Computed values

β-Si3N4(0001) with 6.0 Cl and 6.0 NH per nm², tricarbonyl(trimethylenemethane)ruthenium adsorbed, 1.50 nm² cell, gas at 10 Pa / transition-state theory on HSE06-D3(BJ)//r²SCAN+rVV10 (remark: not checked against measurements) / log10 of the equilibrium fractional coverage by the intact molecule, ignoring reactions (250 °C): -9.6
amorphous Al₂O₃ with 7.2×10¹⁴ OH/cm², reaction O-H* + MoO2Cl2 → O-MoO2Cl* + HCl at a full inhibitor layer of butylsilane (bound by SiH3(nBu) + H* → SiC4H11* + H2; 2.7 per nm²), 1.11 nm² of surface per supercell / optB88-vdW//r²SCAN+rVV10 (remark: not checked against measurements; one patch of a glass that a learned potential made; the slab has a lower form) / transition-state energy (relative to the separated reactants): -0.44 eV / activation barrier (from the adsorbed state): 0.39 eV / reaction energy (from the separated reactants to the adsorbed products): -0.78 eV / reaction energy (from the separated reactants to the separated products): -0.34 eV